DFT results

At the r2SCAN meta-GGA level, Sr2Hf7O16 in R-3 shows a net magnetization of 0.00 μ_B/atom.
According to rev-vdW-DF2, CAsOF7 in P-1, No. 2 has a net magnetization of 0.00 μ_B/atom.
According to revTPSS, Ca3Mg2Al4Si4P2 in C2/m, No. 12 has a formation energy of -0.51 eV atom⁻¹.
According to HSE06 hybrid DFT, ZnBeS2 in P-4m2, No. 115 has a volume per atom of 17.0 Å^3/atom.
At the r2SCAN meta-GGA level, the (20-1) surface of Ta4CN in C2/m shows an E_surf of 2.33 J m-2.
According to r2SCAN meta-GGA, Cu2MgGeO4 in C2/m, No. 12 has a net magnetization of 0.00 μ_B/atom.
At the r2SCAN meta-GGA level, Sc4Se3S in R-3m, No. 166 (spin-orbit: if heavy) shows an α²F-weighted log-average phonon energy from r2SCAN, including any correction for SOC of 15.3 meV, a defect-free London length λL calculated with r2SCAN, including the spin-orbit correction if any of 67 nm, a r2SCAN superconducting coherence length in the clean limit, including any spin-orbit correction of 133 nm, a r2SCAN Fermi-surface spread of the superconducting gap Δk, including any spin-orbit correction of 59 % and an electron–phonon coupling constant times mean square phonon energy (r2SCAN, including any spin–orbit correction) of 203 meV².
According to r2SCAN meta-GGA, a (103) slab of Mo3Si4 in I4/mmm, No. 139 has a WF of 4.90 eV.